{"compound": "BaCdLa₂", "space_group": "P4mm", "method": "AM05", "volume [Å³/atom]": 36.1}
{"compound": "ordered Ti₁.₅Hf₀.₅AlC", "space_group": "P3m1", "method": "WC", "volume [Å³/atom]": 14.4}
{"compound": "Ge₂P₆SiZn₃", "space_group": "C2", "method": "r2SCAN", "volume [Å³/atom]": 19.5}
{"compound": "CaVSb2", "space_group": "R3m", "method": "r2SCAN", "volume [Å³/atom]": 26.2}